Computed values

According to optB86b-vdW+U, orthorhombic PdNi<sub>2</sub>O<sub>4</sub> (space group No. 65) (remark: not the ground state; doubtful: it includes the strain energy of another functional's geometry) has a mixing energy relative to Ni<sub>3</sub>O<sub>4</sub> and Pd<sub>3</sub>O<sub>4</sub> in the Cmmm structure of -499.2 meV/atom.